DFT results

Ti2MgS4 (P3m1, trigonal); vdW-DF-cx; formation energy -1.40 eV per atom